DFT results

Crystal; Symmetry; Case; Theory; Remark; Result
monoclinic Na₂In₂B₂P₄O₁₆(OH)₂; P2₁/c; -; r²SCAN; -; "elastic constant C11 124 GPa; elastic constant C12 39.1 GPa; elastic constant C13 34.0 GPa; elastic constant C22 155 GPa; elastic constant C23 46.0 GPa; elastic constant C33 106 GPa"
ThRuH6; R-3m; -; r2SCAN with spin–orbit coupling; -; "spin splitting of the valence band 0.00 meV; VB spin-splitting coefficient α 0.00 eV Å; spin splitting ΔCB 0.00 meV; linear spin-splitting coefficient of the conduction band 0.00 eV Å"
orthorhombic potassium calcium triiodide; Cmcm; -; r2SCAN+rVV10; -; "K-site Vzz 0.42 ×10²¹ V/m²; electric field gradient asymmetry η at the potassium nucleus 0.10; abs(CQ) for K 0.618 MHz; K NQR frequency ν_NQR (highest line) 0.310 MHz; Ca-site Vzz 0.38 ×10²¹ V/m²; electric field gradient asymmetry η at the calcium nucleus 0.59"
trigonal Ba₂IrSi; P3̄m1; -; r²SCAN; -; "Ba 5p orbital occupancy per atom 6.0; occupied Ba 5p band centre relative to EF -14.20 eV; Ir 5d orbital occupancy per atom 8.5; occupied Ir 5d band centre relative to EF -2.49 eV; Si 3p orbital occupancy per atom 3.5; occupied Si 3p band centre relative to EF -2.54 eV"
C15 YbNi₂; -; -; r²SCAN; -; "reflectance dip wavelength 450 nm; reflectance at the local minimum of the reflection spectrum 47 %"
monoclinic TlUBr₅; C2/c; -; r2SCAN+U; -; magnetic moment 0.00 μ_B/atom
orthorhombic Pd₁₄AuGe; Amm2; -; r²SCAN; -; net μ_spin (SOC) 2.68 μB per formula unit
C10H10AgClN4O4S; P21212; -; r2SCAN+rVV10 shifted to the HSE06 gap; -; "threshold energy for direct absorption of 1 per micrometer 4.04 eV; calculated blueshift of the absorption onset from the bandgap 0.05 eV; threshold energy for direct absorption of 10 per micrometer 4.26 eV; direct absorption coefficient at 589 nm 0.00 per μm; theoretical maximum power conversion efficiency of a 0.5 μm thick solar cell from direct absorption 0.0 %"
monoclinic C₈H₁₈Cu₂I₂N₂; P2₁/c; -; HSE; -; "calculated Eg (direct) 4.12 eV; calculated SOC-corrected band gap 4.02 eV; calculated smallest direct gap including spin–orbit coupling (SOC) 4.08 eV"
tetragonal Ti₂Cu₂Au; P4/mbm; -; r²SCAN; -; "ωp 3.37 eV; Fermi velocity vF (rms) 2.59 ×10⁵ m/s; interconnect figure of merit ρλ 12.0 ×10⁻¹⁶ Ω m²; lowest free-carrier plasma energy 2.16 eV; maximum plasma energy ħω_p 4.98 eV; best-axis ρλ 5.87 ×10⁻¹⁶ Ω m²"
rhombohedral FeCu₂Al₄; R3̄m; -; r²SCAN; -; magnetic moment 0.00 μ_B/atom
rhombohedral Y₈As₃PS₃; R3̄m; -; r²SCAN; -; "S-site Vzz 1.05 ×10²¹ V/m²; electric field gradient asymmetry η at the sulfur nucleus 0.11; abs(CQ) for S 1.77 MHz; S NQR frequency ν_NQR (highest line) 0.887 MHz"
Ag2Ga2GeO6; C2/m; -; r²SCAN; -; "Ge-site Vzz -6.91 ×10²¹ V/m²; electric field gradient asymmetry η at the germanium nucleus 0.50; abs(CQ) for Ge 32.7 MHz; Ge NQR frequency ν_NQR (highest line) 5.35 MHz"
triclinic BiFe₂Si₂O₉; P1; -; r2SCAN+U+rVV10; -; net μ_spin (SOC) 1.00 μB per formula unit
rhombohedral Cu₃O₂; R3̄m; -; r²SCAN; -; "logarithmic volume derivative of the magnetic moment 0.34; bulk modulus 54.8 GPa"
trigonal SrLaCu₂Si₂; P3̄m1; -; r²SCAN; -; "width of the hyperbolic region 0.05 eV; mean ε2 over 800–2500 nm (interband only, no Drude term) 27"
BaMn2Sn2; I4/mmm; -; r²SCAN; -; magnetic moment 0.00 μ_B/atom
tetragonal CaRu₂GeP; I4mm; -; r²SCAN; metallic, and in good metals electrons carry most of the heat; "Wiedemann–Franz estimate of κe at T = 300 K 27 W m⁻¹ K⁻¹; Pugh ratio (K/G) 1.66; P-wave velocity VP 5.66 km s⁻¹; transverse acoustic velocity 3.27 km s⁻¹; vm 3.63 km s⁻¹; θD 421 K; minimal lattice thermal conductivity (k_min) 1.0 W m⁻¹ K⁻¹"
orthorhombic CaFeB₄; Cmmm; -; r²SCAN; -; "elastic constant C11 426 GPa; elastic constant C12 64.0 GPa; elastic constant C13 71.0 GPa; elastic constant C22 464 GPa; elastic constant C23 64.2 GPa; elastic constant C33 347 GPa"
MgIr4Ga3; R-3m; -; r²SCAN; -; mean ε2 over 800–2500 nm (interband only, no Drude term) 18
ZrRh2IrB; P4/mmm; 193Ir Mössbauer spectrum; r²SCAN; -; chemical isomer shift of Ir relative to iridium metal -0.06 mm/s
hexagonal Ni₂Si₃; P6₃/mmc; -; r²SCAN; -; "volume-normalised absorption cross-section of a small spherical particle in water over 400–700 nm 13 μm²/μm³; volume-normalised absorption cross-section of a small spherical particle in water over 700–1350 nm 8.2 μm²/μm³"
SrEuSi2N4; I-4; -; r²SCAN; -; "N 2p orbital occupancy per atom 4.5; occupied N 2p band centre relative to the VBM -4.68 eV"
orthorhombic HfNbZn; Amm2; -; r²SCAN; -; average volume per atom 17.9 Å3/atom